r2SCAN+D3(BJ) gives a two-dimensional crystal of GaSe (bilayer, parallel stacking, Se over Se) a bilayer binding energy of 0.165 J/m².
r2SCAN+D4 predicts that a two-dimensional crystal of LuOBr (parallel bilayer, Br-on-O stacking) has a bilayer binding energy of 0.173 J/m².
r2SCAN+D3(BJ) gives a sheet of ZnSnO3 (two layers, parallel, O over a deeper O) a bilayer binding energy of 0.466 J/m².
rev-vdW-DF2 gives a sheet of PbAt2 (two layers, turned 180°, At over At) a bilayer binding energy of 0.123 J/m².
CHGNet 0.3.0+D3(BJ) (machine-learned potential) gives a two-dimensional crystal of InGaSSe2 (bilayer, 180° twist, Se on top of Ga) a bilayer binding energy of 0.380 J/m².
r2SCAN+rVV10 predicts that a two-dimensional crystal of Sb2S2Te (2L, θ = 180°, S atop S) has a bilayer binding energy of 0.154 J/m².
PET-OMat-S+D3(BJ) (machine-learned potential) gives a two-dimensional crystal of SnHgSe2 (parallel bilayer, Se-on-Sn stacking) a bilayer binding energy of 0.349 J/m².
r2SCAN+D3(BJ) predicts that a sheet of BSe (two layers, turned 180°, Se over a hollow) has a bilayer binding energy of 0.274 J/m².